formula & system & theory & remark & isotropic hyperfine interaction with the ²⁹Si nucleus [MHz] & b(²⁹Si) (A∥ = a + 2b) [MHz] \\
\hline
diamond cubic Si & copper substitutional (CuSi), charge +1, spin 1, about C3v symmetry, nucleus: Si with 4 Si at 2.36 Å, 7.7 Å from the atom with the most spin, mean of 6 alike & r2SCAN on HSE06 geometries & the ground state is unsure; the isotropic part lacks core polarization & -2.79 & -1.02 \\